Computed values

compound	space group	system	method	remark	E_surf [J m-2]
LaGa2Ge2 (11-20) surface	P-3m1, no. 164	4.4 Å film	hybrid DFT (HSE06)	doubtful: it includes the strain energy of another functional's geometry	0.78
Y2SSeH2	P-3m1	(11-20) surface, 3.8 Å film	optB88-vdW	doubtful: it includes the strain energy of another functional's geometry	1.00
H2V2O5 (100) surface	C2/m, no. 12	17.9 Å film	GAM	doubtful: it includes the strain energy of another functional's geometry	0.13
Mn2Pd3Au6	C2/m	(100) surface, 8.6 Å film	optPBE-vdW	doubtful: it includes the strain energy of another functional's geometry	1.33
KAuS3	C2/c	(001) surface, 10.3 Å film	r2SCAN+D3(BJ)-ATM	-	0.20
Ag2Te3 (010) surface	Immm, no. 71	13.0 Å film	HISS	doubtful: it includes the strain energy of another functional's geometry	0.41
Rb2CuTaSe4 (010) surface	Fddd, no. 70	10.4 Å film	hybrid DFT (HSE06)	-	0.22
InAl4P4As (11-20) surface	R3m, no. 160	7.9 Å film	DFT (r2SCAN)	-	0.88